Computed values

## monoclinic hafnium oxide, Ta-on-Hf substitution, charge 0, spin 1/2, about C1 symmetry, nucleus: Hf with 7 O at 2.05 to 2.25 Å, 3.44 Å from the atom with the most spin
PBEsol on HSE06 geometries results
remark: hardly checked against measurements for such a metal; the isotropic part lacks core polarization
isotropic component of the ¹⁷⁷Hf hyperfine tensor: 13.6 MHz
axial part (A∥ − A_iso)/2 of the ¹⁷⁷Hf hyperfine tensor: 0.63 MHz